compound & symmetry & case & functional & remark & total magnetic moment per atom [μB per atom] \\
\hline
FeCo6Pt7 & C2/m & +3% biaxial strain in the (001) plane & DFT (PBEsol) & - & 1.19 \\
Mo$_2$InGaO$_8$ & #44 & at a pressure of 2.5 GPa & LAK & - & 0.17 \\
Fe$_{13}$Ga$_3$ & #38 & at a pressure of 2.5 GPa & DFT (PBEsol) & - & 1.72 \\
TaMn$_2$AlB$_4$ & #47 & - & rSCAN & - & 0.57 \\
Co4AgAl5 & P4/mmm & - & DFT-LDA & - & 0.00 \\
TaRuAgO$_6$ & #149 & - & hybrid DFT (HSE06) & - & 0.22 \\
Fe2Au6Li & C2/m & - & r2SCAN+SOC & - & 0.74 \\
SmLa2O4Cl & P4/mmm & - & PBEsol+U & - & 0.63 \\
FeAgO4 & I-4 & +1.6% biaxial strain in the (100) plane, other dimensions held & hybrid DFT (HSE06) & - & 0.17 \\
Rb$_2$CrCl$_2$Br$_2$ & #139 & FM & PBEsol+U+SOC & - & 0.57 \\
HfVSn$_2$S$_8$ & #156 & under biaxial strain of +1% in the (0001) plane & HSE06+D3(BJ) & - & 0.08 \\
VHg & R-3m & - & DFT (r2SCAN) & not the ground state; doubtful: it relaxed to a cell whose proportions differ from the given one's by over 8% & 1.34 \\
FePt2Ga & I4/mmm & +2% uniaxial strain along [001] & DFT-LDA & - & 0.79 \\
Mn$_2$FePb$_3$ & #65 & fixed Mn$_2$FeSn$_3$ cell & hybrid DFT (HSE06) & - & 1.73 \\
VTe$_3$ & #11 & - & r2SCAN+rVV10 & - & 0.21 \\
CoPt$_4$Ni$_8$ & #12 & - & DFT (r2SCAN) & - & 0.75 \\
C$_{36}$H$_{22}$Br$_3$N$_{10}$ & #2 & - & rVV10 & - & 0.00 \\
MnFePt$_3$Ni$_3$ & #12 & - & TASK & - & 1.34 \\
ScMn$_2$B$_6$ & #71 & - & LAK & - & 0.42 \\
Ni$_2$FeCo & #119 & - & DFT-LDA & - & 1.29 \\
Co$_6$Sn$_5$Al & #65 & under biaxial strain of +1.2% in the (010) plane & DFT (r2SCAN) & - & 0.44 \\
MnFe3PtCo & Pmm2 & - & DFT (PBEsol) & doubtful & 0.98 \\
plutonium dodecaboride (PuB$_{12}$) & #225 & - & DFT (r2SCAN) & - & 0.34 \\
MnCoSi & #107 & - & LDA (VWN) & - & 0.73 \\